[r2SCAN] Si3N4 (silicon nitride) (space group P63/m), structure type β-Si3N4, tensile axis ∥ [0001], other σij = 0: true tensile stress at 1% strain = 5.20 GPa, true tensile stress at 2.5% strain = 12.5 GPa, true tensile stress at 5% strain = 23.3 GPa, true tensile stress at 7.5% strain = 32.6 GPa, true tensile stress at 10% strain = 40.4 GPa, true tensile stress at 12.5% strain = 46.7 GPa
[RPBE] InSb (space group F-43m), in tension along [110], other stresses relaxed: true tensile stress at 15% strain = 4.99 GPa, true tensile stress at 17.5% strain = 5.39 GPa, true tensile stress at 20% strain = 5.66 GPa, true tensile stress at 22.5% strain = 5.85 GPa, true tensile stress at 25% strain = 5.89 GPa, true tensile stress at 27.5% strain = 5.78 GPa
[PBEsol] RuAl (space group Pm-3m), under a constant hydrostatic tension of 2 GPa, in tension along [100], other stresses relaxed, stress and strain counted from the hydrostatic state: true tensile stress at 1% strain = 2.19 GPa, true tensile stress at 2.5% strain = 5.28 GPa, true tensile stress at 5% strain = 9.95 GPa, true tensile stress at 7.5% strain = 14.1 GPa, true tensile stress at 10% strain = 17.6 GPa, true tensile stress at 12.5% strain = 20.6 GPa
[PBEsol] CoSi2 (space group Fm-3m), fluorite-type structure, in tension along [111], other stresses relaxed: true tensile stress at 12.5% strain = 16.9 GPa, true tensile stress at 15% strain = 21.2 GPa, true tensile stress at 17.5% strain = 25.0 GPa, true tensile stress at 20% strain = 28.2 GPa, true tensile stress at 22.5% strain = 30.7 GPa